DFT results

| formula | system | functional | remark | ¹⁷O quadrupole coupling constant (C_Q) [MHz] | asymmetry parameter η of the electric field gradient tensor |
|---|---|---|---|---|---|
| amorphous InGaZnO4 of low density (5.53 g/cm³) | O atom (bonded to 2 In and 2 Zn at 1.89 to 2.21 Å), defect-free, quenched sample 5 | DFT-r2SCAN | such values missed their lab check; a learned potential made the glass | 1.70 | 0.16 |